Simulation summary

Q: What does TASK give for As_In near the interface of HfO₂ on InAs(001) with In termination (0.9 Å into the InAs from interface 2, the lower cation-terminated (001) face of InAs against HfO2, at a site bonded to 2 As + 2 O) (remark: one site in one model; one charge is only metastable; the same calculation in HSE06 missed its lab check)?
A: The +2/+1 CTL relative to the InAs VBM is 0.65 eV.